| compound | symmetry | functional | result |
|---|---|---|---|
| Sr3Ge2P4 | P21/c | r2SCAN+rVV10 | hole mass (along b) 0.62 m_e; hole mass (at 13° from the normal to the bc plane) 0.75 m_e; hole mass (at 13° from c) 1.4 m_e |
| CrAcSbO$_6$ | Cc | r2SCAN+U | hole mass (at 26° from the normal to the bc plane) 4.4 m_e; hole mass (along b) 9.5 m_e; hole mass (along [10−1]) 12 m_e |
| BaFe$_2$P$_4$O$_{14}$ | P$\bar{1}$ | r2SCAN+U | hole mass (at 35° from a) 8.6 m_e; hole mass (at 21° from the normal to the ac plane) 12 m_e; hole mass (at 22° from c) 15 m_e |
| Ag$_{10}$Ge$_4$O$_{13}$ | P$\bar{1}$ | r²SCAN | hole mass (at 6° from [10−1]) 4.9 m_e; hole mass (at 21° from [101]) 6.2 m_e; hole mass (at 17° from the normal to the ac plane) 23 m_e |
| Ta$_2$CeSr$_2$N$_6$ | I4/mmm | r²SCAN | hole mass (in the ab plane) 0.81 m_e; hole mass (along c) 5.8 m_e |
| C$_4$H$_6$FN$_3$Zn | I$\bar{4}$2d | r2SCAN+rVV10 | hole mass (in the ab plane) 38 m_e; hole mass (along c) 1.8 m_e |
| C$_{11}$H$_{16}$BNO$_4$ | P2$_1$ | r2SCAN+rVV10 | hole mass (along a) 1.8 m_e; hole mass (along b) 23 m_e |
| TlICl$_2$ | P6$_3$/mmc | r2SCAN+rVV10 | hole mass (in the ab plane) 4.2 m_e; hole mass (along c) 1.2 m_e |
| KLiTiO3 | Cmcm | r²SCAN | hole mass (along c) 1.3 m_e; hole mass (along a) 2.7 m_e; hole mass (along b) 5.8 m_e |
| Ba2Sr2P2O | I4/mmm | r2SCAN+rVV10 | hole mass (in the ab plane) 0.30 m_e; hole mass (along c) 1.8 m_e |
| Bi$_2$PtNaCs | Cmcm | r2SCAN+rVV10 | hole mass (along c) 0.37 m_e; hole mass (along b) 4.2 m_e; hole mass (along a) 7.8 m_e |
| Cr$_2$NiAg$_2$S$_6$ | C2/m | r²SCAN | hole mass (along b) 0.85 m_e; hole mass (at 8° from the normal to the bc plane) 2.0 m_e; hole mass (at 8° from c) 3.3 m_e |